Crystal; Space group; Theory; Result
RuLaCa₂O₆; No. 148; r²SCAN; "density 4.913 g/cm³; mean distance to the nearest neighbour 2.084 Å; lattice constant a 5.920 Å; lattice constant c 13.90 Å; mean distance from the Ca site to its 6 nearest neighbours 2.421 Å"
VTaO₅; No. 26; PBEsol; "density 4.764 g/cm³; mean distance to the nearest neighbour 1.773 Å; lattice constant a 3.406 Å; lattice constant b 11.66 Å; lattice constant c 5.475 Å; mean distance from the V site to its 5 nearest neighbours 1.825 Å"
SnZr₂Pb₃O₉; No. 6; PBEsol; "density 8.282 g/cm³; mean distance to the nearest neighbour 2.100 Å; lattice constant a 4.167 Å; lattice constant b 4.116 Å; lattice constant c 12.47 Å; β of the conventional cell 91.10 °"
HgInB₂C₂; No. 164; rVV10; "density 7.527 g/cm³; mean distance to the nearest neighbour 2.032 Å; lattice constant a 2.829 Å; lattice constant c 11.49 Å; mean distance from the In site to its 12 nearest neighbours 2.994 Å"